[B3LYP-D4/C-PCM with no outer waters] aqueous [In(CH4N2S)(H2O)5]³⁺, octahedral, singlet, ligand bound by 1 S; ligand, in any protonation state: thiourea: bond length from In to the ligand's S = 2.501 Å, shortest bond length from In to water = 2.227 Å, longest bond length from In to water = 2.241 Å